When Mg3V2O8 [Cmce] is calculated with r²SCAN+U+rVV10, the lattice thermal conductivity in its best direction at 300 K by the Boltzmann equation in r2SCAN+U is 11.65 W/(m K).

We ran HSE06+D3 on ZrS2 [P-3m1] and found that its static dielectric constant is 27.9. Experimentally, it has a static permittivity of 34.5 (in the basal plane, infrared reflectivity).

We ran r²SCAN0 on SrP2O6 [P21/c] and found that its magnetic moment is 0.00 μB per atom.

When LaGa2 [P6/mmm] is calculated with r²SCAN, from the optical spectrum, the plasma energy of the free electrons is 3.84 eV.